compound; case; theory; remark; core-level Ga 2p3/2 binding-energy shift (relative to the substrate's own line) [eV]
pristine GaN(10-10); "surface Ga atom (bonded to 3 N, and to O of the adsorbate; 0.1 Å below the adsorbate-free surface's top heavy atom) beside intact adsorbed hexafluoroacetylacetone (enol), adsorbate coverage of 1.01 per nm²"; HSE06 ΔSCF on r2SCAN+rVV10 geometries; "its lab check passed, but had no case like this; at best metastable, as a reacted form is lower"; 0.49